Computed values

- ordered Zn0.25Cd0.75Se (I-42m), two-dimensional crystal, N = 2 layers: PBE+D3(BJ) mean nearest-neighbour distance 2.623 Å, vertical distance between the top and bottom atoms 7.903 Å, mean spacing of neighbouring layers 4.868 Å